Cu (single atom) / free-standing pristine 1L 1H-MoTe2 by RPBE on r²SCAN+rVV10 geometries (remark: not checked against measurements; a trap on the path costs more to leave) => permeation barrier across the sheet, referenced to the landing site 0.70 eV
one Sr atom on a free-standing octahedral (1T) SnS2 monolayer missing one S atom from its upper face by rev-vdW-DF2 on r²SCAN+rVV10 geometries (remark: not checked against measurements; a trap on the path costs more to leave; the highest hop lies on one face, not in the crossing) => Eb(top→bottom) through the sheet, referenced to the landing site 0.86 eV, Eb(bottom→top) through the sheet, referenced to the landing site 1.26 eV
one Sb atom on a free-standing octahedral (1T) PtS2 monolayer missing one S atom from its upper face by RPBE on r²SCAN+rVV10 geometries (remark: not checked against measurements; may not be converged) => Eb(top→bottom) through the sheet, referenced to the landing site 2.66 eV, Eb(bottom→top) through the sheet, referenced to the landing site 1.26 eV
Ni (single atom) / free-standing pristine 1L 1H-WSe2 by r²SCAN+rVV10 (remark: not checked against measurements) => permeation barrier across the sheet, referenced to the landing site 1.43 eV